Computed values

* C20H17N3O3 [P1, triclinic], under an applied pressure of 1.5 GPa: rVV10 (remark: doubtful) hole eff. mass (directional harmonic avg.) 7.471 mₑ
* NaLiWO4 [I-4, tetragonal]: WC V/N 16.6 Å³/atom
* MoMnNi2 [I4/mmm]: PBEsol+SOC magnetic moment 0.50 μ_B/atom
* C6H8N8O8 [C2/m, monoclinic], under an applied pressure of 3 GPa: LDA calculated direct gap E_g,dir 1.148 eV
* NaLiZnS2 [P3m1, trigonal], +1.5% (0001) biaxial strain: WC CBM effective mass 0.20 mₑ
* Sc2LiAgTe4 [Ima2, orthorhombic]: HSE06 calculated direct gap E_g,dir 1.099 eV, hole eff. mass (directional harmonic avg.) 0.471 mₑ
* HfGeSe4 [I41/a, tetragonal]: r²SCAN D_calc 6.897 g/cm3, nearest-neighbor distance averaged over all atoms 2.479 angstrom, unit-cell edge length a 6.262 angstrom, length of lattice vector c 13.93 angstrom, average distance from the Se site to its first coordination shell 2.435 angstrom
* chalcopyrite ZnGeP2 [I-42d], +1% uniaxial strain along [110]: HSE06 average lateral strain -0.223 %
* Sr2RuAlO6 [Fm-3m, cubic]: r²SCAN (remark: not the ground state) lowest photon energy hν with α ≥ 10 μm⁻¹ 2.037 eV, spectral reflectance at 589 nm 30.33 %, n at 589 nm 3.325, imaginary part of the refractive index at 589 nm 0.621, n at 193 nm 2.044, imaginary part of the refractive index at 193 nm 0.675
* VSi [P213]: HSE06 V/N 12.9 Å³/atom
* CoAg8 [I4/mmm, tetragonal]: EAM (force field) elastic modulus C44 55.44 GPa, Poisson's ratio ν_H in the Hill approximation 0.353, polycrystalline longitudinal elastic wave velocity v_l 3.949 km/s, isotropic aggregate V_S 1.883 km/s, θ_D^el 248.0 K
* TiWAl6 [C2/m, monoclinic]: PBEsol density of states within about 0.2 eV of the Fermi energy 0.238 states/eV per atom
* Ag2AlGaSe4 [I-4]: PET-MAD-S 1.6+D3(BJ) (machine-learned potential) compression modulus 56 GPa
* ilmenite NiTiO3, +1% uniaxial strain parallel to [0001]: HSE06 unit-cell edge length a 5.015 angstrom, length of lattice vector c 13.93 angstrom, D_calc 5.075 g/cm3, nearest-neighbor distance averaged over all atoms 1.898 angstrom, d_min(Ti–first shell) 1.859 angstrom, distance from Ti to its farthest first-shell neighbor 2.096 angstrom; vs lab value: unstrained NiTiO3 (R-3): a = 5.03, c = 13.79 Å; unstrained NiTiO3 (hexagonal, R-3): density = 5 g/cm³ (298 K)
* SnSi3Sb4S4 [P1, triclinic]: PET-OMat-S+D3(BJ) (machine-learned potential) formation energy from the elements -0.23 eV/atom
* Ir3Zn2 [R-3m, rhombohedral], fixed Ir3Cu2 cell: r²SCAN nearest-neighbor distance averaged over all atoms 2.629 angstrom, mean Zn-site bond distance (CN = 12) 2.660 angstrom